First-principles data

r2SCAN+rVV10 gives Sr-site-substituted SrTiO3 in the perovskite structure (1 Ba per 4 f.u.) ((111) film at +2% biaxial strain, space group Pm, pseudocubic axes a ≤ b ≤ c) (remark: not checked against measurements; for one orientation of the dopants; the cell is polar, so this may be a frozen ferroelectric's response; omits the quantum motion that keeps real SrTiO3 non-polar; includes local shifts around the defects) an ionic polarization from formal charges of 24.0 μC/cm².
HSE06 on r2SCAN geometries gives a Ga atom (bonded to 4 O; 3.28 Å from the defect) at interstitial H (charge -1; as H on metal; nearest metals Zn at 1.7 Å, Zn at 1.7 Å, Zn at 2.4 Å, Zn at 3.1 Å and In at 3.1 Å) in amorphous In-Ga-Zn oxide (In:Ga:Zn = 1:3:2) (remark: such values missed their lab check; a learned potential made the glass; usually not the lowest form at this charge) a quadrupole coupling C_Q of ⁷¹Ga of -24.7 MHz.
r2SCAN on HSE06 geometries predicts that C on Si's site in β-Si3N4 (P63/m) (charge +1, spin 1/2, about Cs symmetry, nucleus: N with 3 Si at 1.73 Å, 2.8 Å from the atom with the most spin, mean of 2 alike) has a quadrupole coupling eQVzz/h of ¹⁴N of -2.22 MHz and a net spin on the atom (in its Voronoi cell) of 0.017 electrons.
r2SCAN+rVV10 predicts that a surface O atom (bonded to 3 Zn, and to Si of the adsorbate; 1.6 Å below the adsorbate-free surface's top heavy atom) beside intact adsorbed SiCl4 on InGaZnO4 (amorphous, bare surface) (coverage = 0.86/nm2) (remark: one small patch, and a learned potential made the glass; at best metastable, as a reacted form is lower) has a shortest bond length O-Zn of 1.98 Å, a longest bond length O-Zn of 2.07 Å and a bond length O-Si (to the adsorbate) of 1.74 Å.
ωB97M(2)//PBE0-D3(BJ) gives the gas-phase reaction MoBr3 → MoBr2 + Br (remark: not checked against measurements) a reaction enthalpy at 298 K of 325.4 kJ/mol.
RPBE//rev-vdW-DF2 predicts that AlH2 adsorbed on Al/Rh-terminated RhAl(110) (remark: the same calculation in rev-vdW-DF2 missed its lab check) has a formation energy (against Al(s) and H2(g)) of -1.17 eV.
rev-vdW-DF2 gives S_W in WSi2(112) (tetragonal, Si-terminated, site depth 1.2 Å) (sulfur relaxes away from the ideal site) (remark: this method missed its lab check on pure metals; metastable, as the impurity lies over 1 eV lower away from the site) a substitution energy (S taken from gaseous H2S minus H2, W returned to solid W) of 2.01 eV and a segregation energy (from the like site 5.1 Å deep, negative if this site is favored) of -1.93 eV.
RPBE ΔSCF on r2SCAN+rVV10 geometries gives an N atom (bonded to 2 C and Si; one of 2 alike) of intact adsorbed SiH(NMe2)3 on pristine (010) facet of Pnma NiSi (smallest lattice constant b) (coverage = 0.89/nm2) (remark: its lab check passed, but had no case like this; the thin slab distorts; the surface is metastable, as it has a lower form; at best metastable, as a reacted form is lower; the hole is probably overscreened in this small cell) a core-level N 1s binding energy (from the Fermi level, calibrated to one measured line) of 398.85 eV.
DFT-HSE06 gives a lithium dopant on an indium site (LiIn) in cubic indium(III) oxide (charge -1, spin 1/2, on the In site with 6 O at a mean 2.19 Å, about C1 symmetry, nucleus: O with 3 In at 2.17 to 2.28 Å, with the most spin) (remark: this charge is never the stable one) a principal ¹⁷O hyperfine value (smallest in size) of 78.0 MHz, a principal ¹⁷O hyperfine value (middle in size) of 78.6 MHz, a principal ¹⁷O hyperfine value (largest in size) of -304 MHz and a core-polarization part of the isotropic ¹⁷O hyperfine coupling of 110 MHz.
scalar-relativistic r2SCAN predicts that an isolated Ca⁰–In⁰ atom pair (most stable electronic state found within the spin-unrestricted approach) has a net number of unpaired spins (1.2 Å apart) of 3, a net number of unpaired spins (1.3 Å apart) of 1, a net number of unpaired spins (1.4 Å apart) of 1, a net number of unpaired spins (1.5 Å apart) of 3, a net number of unpaired spins (1.6 Å apart) of 3 and a net number of unpaired spins (1.8 Å apart) of 3.
r2SCAN-D4//ωB97X-D3(BJ) predicts that the gas-phase dissociation TaCl4(StBu) → TaCl3(StBu) + Cl (remark: not checked against measurements) has a bond dissociation energy at 0 K of 3.60 eV.
scalar-relativistic ωB97M-V predicts that an isolated Mn⁰–Kr⁰ atom pair (lowest state found, E(AB) − E(A) − E(B)) (remark: not checked against measurements) has an interaction energy (3.25 Å apart) of 0.122 eV, an interaction energy (3.5 Å apart) of 0.047 eV and an interaction energy (3.75 Å apart) of 0.010 eV.
r2SCAN+rVV10 gives one NH3 molecule in a-SiC:H with 42 at.% H (modeled as Si40C44H60) (one cell's bottleneck site, center-to-nearest-atom distance 1.47 Å in the unperturbed glass, closest contact pair H/H at 1.69 Å, evaluated at the saddle point) (remark: the glass is a bond-switching model; a lower path may be missing) a Bader charge of the molecule of 0.00 e, a longest bond length in the molecule of 1.022 Å, a largest displacement of an atom of the glass of 1.28 Å and a strain energy of the glass of 0.46 eV.
optB88-vdW//r2SCAN+rVV10 gives the reaction [C2H3O2]* + Mo(NtBu)2(NMe2)2 → NMe2* + [C2H3O2]Mo(NtBu)2(NMe2) (Mo(NtBu)2(NMe2)2 = bis(tert-butylimido)bis(dimethylamido)molybdenum) at a full inhibitor layer of acetic acid (bound by AcOH + OH* → C2H3O2* + H2O; 3.4 per nm²), less one molecule per cell, on amorphous SiO2 surface with an OH density of 4.1 nm⁻² (supercell area of 1.45 nm²) (remark: not checked against measurements; one patch of a glass that a learned potential made; the separated products may be too high; the slab has a lower form) a reaction energy (from the separated reactants to the separated products) of -0.02 eV.
r2SCAN+rVV10 predicts that the tetragonal P42/nmc phase of HfO2 with Gd (3.12% of cation sites) and Sc (3.12% of cation sites), charge-balanced by vacancies on 1.56% of the O sublattice (unstressed, disorder represented by a single Hf30GdScO63 quasirandom cell) (remark: the tetragonal cell is distorted, and is tetragonal only on average) has a mean Born effective charge of Gd of 4.01 e, a mean Born effective charge of Hf of 5.21 e, a mean Born effective charge of Sc of 3.84 e and a mean Born effective charge of O of -2.61 e.
ωB97M-V/SMD//B3LYP-D4 gives the aqueous cleavage of the Si-Sn bond of Si(OH)3-SnH3 (a cluster model of SiGeSn) by water (3 further explicit waters, in pure water, associative path) (remark: this method missed its lab check) a Gibbs energy of the third intermediate relative to the separated reactants (with the bond broken and a new group on the center, 25 °C) of 45.8 kJ/mol, a Gibbs energy of the fourth transition state relative to the separated reactants (Si-O breaks and H transfer, 25 °C) of 56.3 kJ/mol, a Gibbs energy of the fourth intermediate relative to the separated reactants (with the bond broken and a new group on the center, 25 °C) of 14.9 kJ/mol, a Gibbs energy of the fifth transition state relative to the separated reactants (H transfer, 25 °C) of 21.6 kJ/mol and a Gibbs energy of the product complex relative to the separated reactants (25 °C) of -79.8 kJ/mol.
transition-state theory on rev-vdW-DF2//r2SCAN+rVV10 (no better than guessing on published processes) predicts that the initial uptake of bis(cyclopentadienyl)ruthenium with no inhibitor on Ru(0001), with a quarter layer of O in hcp hollows (2×2) versus amorphous SiO2 with 4.1 OH per nm² (precursor at 10 Pa) (remark: this method missed its lab check on sticking probabilities; first steps on ideal surfaces, not a film's selectivity; one patch of a glass that a learned potential made; the slab has a lower form; this approach missed its lab check on selectivity; uptake on O-covered Ru may be too high) has a log10 of the uptake rate on O-covered Ru over that on SiO2 (150 °C) of 18.1, a log10 of the uptake rate on O-covered Ru over that on SiO2 (250 °C) of 14.6 and a log10 of the uptake rate on O-covered Ru over that on SiO2 (350 °C) of 12.1.
rev-vdW-DF2 predicts that surface-bound TiF4 on silicon-terminated C54-TiSi2(111) has a zero-point energy change on adsorption of 0.01 eV, a net Bader charge on the adsorbate of -0.08 e, a work function change on adsorption (one adsorbate per 1.36 nm²) of 0.05 eV and a highest harmonic wavenumber of the adsorbate of 767 cm-1.
r2SCAN-D4//ωB97X-D3(BJ) gives the gas-phase silylation reaction TiF4 + SiH2Cl2 → Ti(SiHCl2)F3 + HF (remark: not checked against measurements) a reaction enthalpy at 298 K of 207.1 kJ/mol.
PBE0-D3(BJ)//ωB97X-D3(BJ) predicts that the SiH3⁻ + V(SiH3)2 fragmentation channel in DEA to gaseous V(SiH3)3 (remark: not checked against measurements) has a thermochemical threshold energy at 0 K of 0.22 eV.
TASK on r2SCAN geometries predicts that germanium (space group Fd-3m) substitutionally doped with phosphorus to 8.1×10²⁰ atoms/cm³ (1.85 atomic percent) (non-SOC calculation, ordered array of neutral impurities, host at its undoped r2SCAN lattice constants, conduction band edge defined at L) (remark: not checked against measurements; the sampled k-points may miss some valleys) has a Fermi level above the conduction band edge (undoped host with as many electrons in jellium) of 0.451 eV.
ωB97X-D3(BJ) gives the reactant complex of the gas-phase reaction HfI4 + Si(OH)3(Si(OH)3) → Hf(Si(OH)3)I3 + SiI(OH)3 (singlet; second reactant: a molecular model of an oxygen vacancy, which is an Si-Si bond; surface modeled: silica) an entropy at 298 K and 1 bar relative to the separated reactants of -196.5 J/(mol K), a Hf-O distance (shorter additional bond between the two reactants) of 2.27 Å, a Hf-O Mayer bond order (shorter additional bond between the two reactants) of 0.41, a Hf-O distance (longer additional bond between the two reactants) of 2.30 Å, a Hf-O Mayer bond order (longer additional bond between the two reactants) of 0.37 and a total Hirshfeld charge on the first reactant's atoms of -0.27 e.
scalar-relativistic ωB97M-V gives an isolated pair of neutral S and Ag atoms (lowest electronic state found, classical scattering by the repulsive part of the potential, by centre-of-mass energy) (remark: not checked against measurements) a momentum-transfer cross section (at 100 eV) of 3.75 Å², a momentum-transfer cross section (at 300 eV) of 2.35 Å², a momentum-transfer cross section (at 1000 eV) of 1.25 Å² and a momentum-transfer cross section (at 3000 eV) of 0.605 Å².
optB88-vdW//rev-vdW-DF2 gives the reaction SiH2Cl2* → SiH2Cl* + Cl* on Co/Si-terminated CoSi(100) precovered with 8.5 Cl per nm² (1.17 nm² cell) (remark: the same calculation in rev-vdW-DF2 missed its lab check on clean surfaces' barriers; the surface itself rearranges; the layer rearranges into a higher form than its reference, and a lower one may exist) a reverse activation barrier from the separately adsorbed products of 1.46 eV.